monoclinic In₂SnSiO₇ (space group Cm, #8) by PBEsol => E_form -2.0 eV per atom
(11-20) rhombohedral Si₅CGe₄ surface (space group R3m, #160), 7.5 Å thick by LDA => vacuum work function 4.8 eV
(110) tetragonal NbP surface (space group I4₁md, #109), 5.8 Å thick by LDA => average nearest-neighbor distance ⟨dNN⟩ 2.441 Å, vertical distance between the film's topmost and bottommost nuclei 4.731 Å, closest atom–atom distance 2.353 Å
(100) tetragonal LaIrSi₃ surface (space group I4mm, #107), 6.4 Å thick by MACE-MPA-0 (machine-learned potential) => E_surf 1.2 J m-2
InGaAlSb3 (space group Imm2), (010) surface, 6.7 Å film by PBEsol => E_surf 0.6 J m-2
La2TeI2 (space group R-3m) by PET-OMat-S (machine-learned potential) (remark: doubtful: it includes the strain energy of another functional's geometry) => E_form -1.6 eV per atom
monoclinic Pb₃Zr₂TiO₉ (space group Pm, #6) by vdW-DF (remark: doubtful: it includes the strain energy of another functional's geometry) => E_form -2.6 eV per atom
(010) monoclinic CdHg₂ZnS₄ surface (space group Cm, #8), 8.2 Å thick by PBE => E_surf 0.2 J m-2
orthorhombic InGaSb₂ (space group Pmn2₁, #31) by PET-OMAD-S (machine-learned potential) => E_form -0.1 eV per atom
orthorhombic Pt₂AgZn (space group Pmmm, #47), neutral Zn-on-Pt antisite defect (Zn_{Pt}), biaxial ε∥ = +1% on (100) ≡ {100}_tet, 32 atoms/cell, μi from the pure elements by PET-MAD-S 1.6 (machine-learned potential) => E_form -0.4 eV
tetragonal CuSnO₂ (space group P4mm, #99), ultrathin sheet, 2-layer by PBE+D3 (remark: doubtful: the k-mesh, or the interpolation on it, may be too coarse) => density of states N(E) averaged over approximately EF ± 0.2 eV 0.287 states/eV per atom
monoclinic Al₄P₃As (space group Pm, #6) by GFN1-xTB (tight binding) => polycrystalline shear modulus in the Voigt-Reuss-Hill approximation 35.34 GPa, Young's modulus E in the Hill approximation 90.61 GPa, Poisson's ratio from the Hill-averaged bulk and shear moduli 0.282, empirically estimated Vickers hardness 5.337 GPa